{"compound": "RhAsS4", "space_group": "C2/m", "method": "HSE06+SOC", "undoped Seebeck coefficient (best conducting, 900 K) [μV/K]": -156, "undoped Seebeck coefficient (second, 900 K) [μV/K]": 483, "undoped Seebeck coefficient (third, 900 K) [μV/K]": 67}
{"compound": "Ru-In compound RuIn3", "space_group": "P4_2/mnm", "system": "at T = 300 K", "method": "r2SCAN", "frequency below which heat is carried (50%) [cm-1]": 39, "frequency below which heat is carried (90%) [cm-1]": 131}
{"compound": "Ruddlesden-Popper ZrBa2O4", "method": "r2SCAN", "band gap's slope at 300 K (by vibrations at a fixed lattice) [meV/K]": -0.40, "band gap's zero point shift (by vibrations at a fixed lattice) [meV]": -433, "band gap's shift at 300 K (by vibrations at a fixed lattice) [meV]": -488}
{"compound": "α-lead(II) orthovanadate", "method": "r2SCAN", "remark": "signs depend on the cell's orientation", "piezoelectric stress coefficient (e34) [C/m²]": -0.60, "piezoelectric stress coefficient (e36) [C/m²]": 0.51}